Relaxed structures from a DFT study of these cases:
- bulk polar (Pca21) HfO2; stress-free
- bulk tetragonal MoSi2; stress-free
- a shorted capacitor of polar (Pca21) HfO2 (001) between Si-ended MoSi2(001) electrodes; 8 cation planes thick, tetragonal MoSi2 strained to fit the film, abrupt single-domain model

They can include metastable forms, forms that only their symmetry keeps from distorting, and reference structures, such as a clean host or a free molecule. Many lattices were held, and may come from another functional. Learned potentials proposed many of the starting structures, and made any amorphous part.

A periodic stack of film and electrode (32 Hf, 15 Mo, 64 O and 30 Si atoms), relaxed in r2SCAN+rVV10 with its third lattice vector free:
141
Lattice="5.2214 5.0118 0 -5.2214 5.0118 0 -1.1952 1.5204 32.8095" pbc="T T T"
Hf -0.165 4.895 0.049
O 3.347 5.934 0.646
O 0.75 6.627 0.588
O 0.737 1.602 0.712
O -1.803 6.017 0.798
O -3.829 4.007 1.006
O -1.209 3.53 1.211
O 1.366 3.991 1.249
O -1.248 8.622 1.247
Hf 0.138 7.563 2.423
Hf 0.186 2.579 2.51
Hf -2.45 4.931 2.459
Hf 2.78 4.897 2.52
O 1.915 6.633 3.12
O -0.705 0.888 3.178
O -0.68 5.884 3.183
O -3.304 6.604 3.207
O -4.027 3.945 3.643
O -1.397 3.56 3.723
O -1.39 8.535 3.746
O 1.234 3.953 3.76
Hf -0.186 4.903 5.017
Hf -2.785 7.59 5.027
Hf 2.427 7.581 4.969
Hf -0.172 9.91 4.986
O 3.278 5.869 5.649
O 0.67 1.603 5.68
O -1.932 5.877 5.683
O 0.678 6.618 5.665
O -3.844 3.949 6.214
O -1.244 3.518 6.25
O 1.368 3.95 6.267
O -1.233 8.553 6.257
Hf 0.169 2.575 7.52
Hf -2.448 4.898 7.512
Hf 2.782 4.907 7.514
Hf 0.169 7.587 7.514
O -0.687 0.862 8.178
O -0.679 5.863 8.168
O -3.283 6.624 8.174
O 1.933 6.629 8.17
O -1.382 3.532 8.775
O -3.998 3.96 8.758
O 1.241 3.952 8.774
O -1.378 8.543 8.769
Hf -0.169 4.89 10.02
Hf -2.788 7.601 10.035
Hf 2.424 7.583 10.027
Hf -0.197 9.928 10.035
O 0.664 1.638 10.639
O 0.631 6.645 10.639
O -1.922 5.87 10.708
O 3.257 5.868 10.68
O -1.234 3.524 11.292
O -3.862 3.961 11.286
O 1.369 3.969 11.307
O -1.275 8.554 11.282
Hf 0.194 2.542 12.528
Hf -2.417 4.881 12.517
Hf 0.122 7.582 12.491
Hf 2.791 4.904 12.608
O -0.608 0.775 13.058
O -3.216 6.635 13.075
O 1.9 6.681 13.078
O -0.641 5.85 13.298
O -1.358 3.48 13.798
O 1.246 3.923 13.839
O -1.337 8.465 13.808
O 1.22 8.951 13.824
Hf 2.365 7.582 14.926
Hf -2.78 7.463 14.994
Hf -0.231 4.77 15.107
O 3.087 5.675 15.137
Hf -0.247 9.867 15.101
O -4.579 6.619 15.399
O -1.964 5.708 15.682
O 0.911 6.36 16.08
O -1.361 3.284 16.301
O -1.445 8.396 16.342
O 1.244 3.77 16.403
O 1.235 8.796 16.363
Hf 2.511 5.182 17.153
O -0.73 10.58 17.219
Hf 0.159 2.29 17.449
Hf -2.474 4.512 17.64
Hf -0.077 7.556 17.575
O -0.632 5.534 17.974
O -3.278 6.404 18.055
Si -1.262 2.802 19.594
Si 0.901 8.805 19.633
Si -2.334 9.285 19.575
Si -0.312 5.456 19.653
Si -3.326 6.575 19.778
Mo 2.099 6.483 20.483
Mo 0.759 3.592 21
Mo -2.339 4.562 21.025
Mo -5.45 5.577 21.043
Mo -1.394 7.57 20.981
O 0.501 6.997 21.737
Si -1.358 2.538 22.225
Si 2.83 4.645 22.193
Si -3.422 6.583 22.315
Si 0.795 8.673 22.325
Si -0.306 5.494 22.36
Si 0.8 3.564 23.6
Si -2.355 4.559 23.635
Si -5.497 5.588 23.602
Si -1.412 7.605 23.636
Si 1.947 6.553 23.741
Mo -1.279 2.575 24.914
Mo -0.262 5.583 24.875
Mo -3.403 6.57 24.93
Mo 0.779 8.573 24.87
Mo -2.336 9.573 24.92
Si 0.792 3.558 26.215
Si -2.355 4.564 26.222
Si -5.468 5.57 26.214
Si 1.829 6.595 26.217
Si -1.294 7.583 26.208
Si -1.274 2.588 27.544
Si -0.267 5.525 27.474
Si 0.792 8.591 27.548
Si -2.375 9.58 27.489
Si -3.38 6.578 27.564
Mo 1.823 6.582 28.701
Mo 0.791 3.58 28.814
Mo -2.339 4.554 28.77
Mo -5.425 5.585 28.79
Mo -1.335 7.564 28.805
Si -0.203 5.638 29.946
Si -2.193 9.646 29.995
Si -1.418 2.463 30.128
Si 0.651 8.518 30.159
Si -3.478 6.558 30.265
O -4.072 7.925 31.093
O -0.074 5.406 31.595
O -2.923 5.637 31.605
O -2.374 9.944 31.632
Hf 1.263 4.11 32.762
Hf 3.806 6.514 32.78
Hf 1.289 9.114 32.753
